DFT results

formula, symmetry, system, method, remark, result
BN, F-43m, interstitial Cr, DD-RSH-CAM, a lower state may be missing; this method missed its lab check, highest stable charge state 3 e; lowest thermodynamically stable charge state -2 e
B-Nb2O5, C2/c, P on Nb's site, HSE06, the carriers may be the host's own; a charge may not be stable, highest stable charge state 4 e
wurtzite ZnO, P63mc, C on Zn's site, r²SCAN with HSE06 band edges, a further charge may be stable, highest stable charge state 2 e; lowest thermodynamically stable charge state 0.00 e
fluorite calcium fluoride, -, N_{F} defect, DD-RSH-CAM, the carriers may be the host's own; a charge may not be stable; a further charge may be stable, highest stable charge state 4 e
alpha-Al2O3, R-3c, Pt on Al's site, DD-RSH-CAM, the carriers may be the host's own; a charge may not be stable; a further charge may be stable, highest stable charge state 3 e
tellurium-I, -, Na_{i} defect, r²SCAN+rVV10 with HSE06 band edges, a lower state may be missing; this method missed its lab check, highest stable charge state 1 e; lowest thermodynamically stable charge state 0.00 e
1T-hafnium disulfide, -, Al_{Hf} defect, HSE06, a lower state may be missing; a further charge may be stable; not checked against measurements, highest stable charge state 1 e; lowest thermodynamically stable charge state -1 e
cubic Y2O3, Ia-3, "Ca on Y's site, on the 8a site with 6 O neighbours at a mean 2.28 Å", HSE06, a charge may not be stable; a lower state may be missing; a further charge may be stable; not checked against measurements, highest stable charge state 2 e
zinc-blende gallium antimonide, -, Cu_{i} defect, r²SCAN+rVV10 with HSE06 band edges, a lower state may be missing, highest stable charge state 1 e
α-silicon nitride, "P31c, No. 159", Al_{i} defect, r²SCAN with HSE06 band edges, a lower state may be missing, highest stable charge state 3 e; lowest thermodynamically stable charge state -3 e
zinc-blende gallium phosphide, -, As_{i} defect, HSE06, a lower state may be missing; a charge may not be stable; a further charge may be stable; the guest may have taken a host atom's site; this method missed its lab check, highest stable charge state 3 e
anosovite-type tantalum(V) nitride, -, "C_{N} defect, on the 4c site with 4 Ta neighbours at a mean 2.14 Å", DD-RSH-CAM, a lower state may be missing; a further charge may be stable; this method missed its lab check, highest stable charge state 5 e; lowest thermodynamically stable charge state -1 e
wurtzite cadmium sulfide, -, Zn_{i} defect, HSE06, a further charge may be stable; a lower state may be missing; this method missed its lab check, highest stable charge state 2 e; lowest thermodynamically stable charge state 0.00 e
GeAsSe, Pnna, N on Se's site, r²SCAN+rVV10 with HSE06 band edges, this method missed its lab check, highest stable charge state 1 e; lowest thermodynamically stable charge state -1 e
tetragonal PbTiO3, P4mm, Ru on Pb's site, DD-RSH-CAM, a further charge may be stable, highest stable charge state 4 e; lowest thermodynamically stable charge state -2 e
cubic aluminum arsenide, -, Na_{Al} defect, r²SCAN with HSE06 band edges, a further charge may be stable, highest stable charge state 1 e; lowest thermodynamically stable charge state -2 e
Al3YN4, "Cm, No. 8", "Sn_{Y} defect, an ordered alloy", HSE06, a lower state may be missing; a further charge may be stable; this method missed its lab check, highest stable charge state 1 e; lowest thermodynamically stable charge state 0.00 e
cubic indium arsenide, "F-43m, No. 216", Mo_{i} defect, DD-RSH-CAM, a lower state may be missing; a charge may not be stable; a further charge may be stable; this method missed its lab check, highest stable charge state 3 e
4H-SiC, P63mc, "Ba on Si's site, on the 2a site with 4 C neighbours at a mean 1.88 Å", DD-RSH-CAM, -, highest stable charge state 2 e; lowest thermodynamically stable charge state -2 e
cubic boron arsenide, "F-43m, No. 216", Ru_{i} defect, r²SCAN with HSE06 band edges, a lower state may be missing, highest stable charge state 1 e; lowest thermodynamically stable charge state -1 e
GeSi3, P-4m2, "Li on Ge's site, an ordered alloy", HSE06, this method missed its lab check, highest stable charge state 1 e
baddeleyite (zirconia), -, Ag_{Zr} defect, r²SCAN with HSE06 band edges, -, highest stable charge state 1 e; lowest thermodynamically stable charge state -3 e
α-tellurium dioxide, -, Cl_{O} defect, r²SCAN with HSE06 band edges, this method missed its lab check, highest stable charge state 1 e; lowest thermodynamically stable charge state -1 e
diamond cubic silicon, -, W_{i} defect, DD-RSH-CAM, a lower state may be missing; this method missed its lab check, highest stable charge state 1 e; lowest thermodynamically stable charge state 0.00 e